GaNi₂Ti₂ (space group P4/mbm), neutral V_Ni, relative to the pure elements, supercell of 30 atoms; GGA-PBEsol; formation energy 1.1 eV
Ba₄Bi₂O (space group P2₁/m), neutral Hᵢ, relative to the pure elements, supercell of 28 atoms; GGA-PBEsol; formation energy 0.5 eV
Ca₅S₈Y₃ (space group R3̄m), neutral V_Ca (site 2 of 3), relative to the pure elements, supercell of 32 atoms; GGA-PBEsol (remark: doubtful); formation energy 2.4 eV
Ga₂In₄P₃Sb₃ (space group C2), neutral Ga_P (next to 1 Ga and 3 In), relative to the pure elements, supercell of 24 atoms; LDA (remark: doubtful: it includes the strain energy of another functional's geometry); formation energy 1.2 eV
CuRhScSi₂ (space group I4̄m2), neutral Si_Cu, relative to the pure elements, supercell of 25 atoms; SevenNet-0 (machine-learned potential); formation energy 0.4 eV
GaIr₂Zn₂ (space group P4/mbm), neutral Ir_Ga, relative to the pure elements, supercell of 30 atoms; MACE-MPA-0 (machine-learned potential); formation energy 1.9 eV
AlF₅KRb (space group Pmmm), neutral Rbᵢ, relative to the pure elements, supercell of 32 atoms; GGA-PBEsol; formation energy 1.3 eV
Au₃CuNi₂Sn₆ (space group P3̄m1), neutral V_Sn (site 1 of 3), relative to the pure elements, supercell of 36 atoms; BLYP (remark: doubtful: it includes the strain energy of another functional's geometry); formation energy 0.0 eV
MnFe2Pt2Ni5 (space group C2/m), neutral Pt-on-Ni antisite (next to 4 Fe, 3 Mn, 4 Ni and 1 Pt), 30-atom cell, from the pure elements; r²SCAN; formation energy -0.4 eV
As₂Ba₂MnO₂Zn₂ (space group I4/mmm), neutral V_As, relative to the pure elements, supercell of 36 atoms; GGA-PBEsol; formation energy 2.0 eV
GeSiC (space group P1), neutral Si-on-C antisite (site 4 of 4), 48-atom cell, from the pure elements; LDA (remark: doubtful: it includes the strain energy of another functional's geometry); formation energy -1.3 eV
Hf₂NiSi₃ (space group Fmmm), neutral Si_Ni, relative to the pure elements, supercell of 36 atoms; HSE (remark: doubtful: it includes the strain energy of another functional's geometry); formation energy 3.7 eV